Q: What does AM05 give for CuNiSb2 (P-3m1)?
A: The average DOS within approximately ±0.2 eV of the Fermi level is 0.373 states/eV per atom and the ⟨vF⟩ is 7.510 10⁵ m/s.

Q: What does MS-B86bl give for In2CuSn (Pm)?
A: The average DOS within approximately ±0.2 eV of the Fermi level is 0.347 states/eV per atom and the ⟨vF⟩ is 9.259 10⁵ m/s.

Q: What does optB86b-vdW give for BaSr2InO (P4/mmm)?
A: The average DOS within approximately ±0.2 eV of the Fermi level is 0.805 states/eV per atom.

Q: What does DFT-r2SCAN give for NiAl2 (P-3m1)?
A: The average DOS within approximately ±0.2 eV of the Fermi level is 0.368 states/eV per atom, the ⟨vF⟩ is 6.615 10⁵ m/s, the unscreened plasma energy averaged over polarisation directions is 6.377 eV, the ab-plane unscreened plasma frequency is 6.328 eV, the Drude plasma frequency for light polarized along c is 6.474 eV and the orientationally averaged ρλ figure of merit is 9.727 10⁻¹⁶ Ω m².

Task: estimate the PBEsol+SOC result for TaNb5Co2 (I4/mmm).
Answer: average DOS within approximately ±0.2 eV of the Fermi level 1.118 states/eV per atom

Task: estimate the HSE12s result for 1T-palladium diselenide.
Answer: average DOS within approximately ±0.2 eV of the Fermi level 0.291 states/eV per atom

Q: What does DFT (LDA) give for Ti4GaGe (P-6m2)?
A: The average DOS within approximately ±0.2 eV of the Fermi level is 0.988 states/eV per atom.

Q: What does OFR2 give for Ti6BP2 (P-62m)?
A: The average DOS within approximately ±0.2 eV of the Fermi level is 0.346 states/eV per atom.